DFT results

r2SCAN+SOC gives C2Ge4PbSi4Sn [Cm, monoclinic] (remark: doubtful: it includes the strain energy of another functional's geometry) an energy of mixing from SnSi2CGe2 and PbSi2CGe2 in the P3m1 structure of -1.955 meV/atom.